Formula, Symmetry, System, Theory, Remark, Result
α-quartz silicon dioxide, P3₂21, "defect pair of sulfur at the oxygen position and magnesium at the silicon position (S_{O}–Mg_{Si}), q = +2, point group C1", r²SCAN, -, average distance between the defect S atom and 2 neighboring O atoms 1.608 angstrom; total spin magnetic moment 0 μB
"H₂ adsorbed on (110)-oriented, Al/Rh-terminated RhAl after prior adsorption of 9.9 F atoms per nm²", -, 1.01 nm² of surface per periodic cell, optB88-vdW//rev-vdW-DF2, "the layer has a lower arrangement that the search missed; the search may have missed a lower arrangement of the layer; may include a further rebuilding of the surface; a rough estimate, and no saddle", "adlayer penetration energy, referenced to the gas-phase molecule 0.15 eV"
a single Al adatom at an A step (with a square microfacet) of Ti(0001), -, -, PBEsol, -, energy change on moving from the terrace to the foot of the step -0.576 eV
amorphous InGaO_x (In/Ga = 1/1), -, "H atom (neighbours Ga at 1.55 Å (which has 3 O), In at 2.29 Å (5 O); nearest O at 2.60 and 2.63 Å) at interstitial H (charge -1; as H on metal; nearest metals Ga at 1.5 Å, In at 2.3 Å, Ga at 3.2 Å, In at 3.3 Å and Ga at 3.3 Å)", HSE06 on r2SCAN geometries, "such values missed their lab check, which had only other elements; a learned potential made the glass; usually not the lowest form at this charge", ²H quadrupole coupling constant C_Q 0.080 MHz; asymmetry parameter of the nuclear quadrupole interaction 0.10